Formula	Case	Method	Remark	ε(+2/+1) − E$_{VBM}$, Ge [eV]	ε(+2/0) − E$_{VBM}$, Ge [eV]	ε(+1/0) − E$_{VBM}$, Ge [eV]
oxygen vacancy near the GeO$_{2}$/Ge(110) interface	at a depth of 5.2 Å in amorphous GeO$_{2}$ from interface 1, 2-fold coordinated by Ge	TASK	one site in one model; one charge is only metastable; the same calculation in HSE06 missed its lab check	-0.79	-1.41	-2.04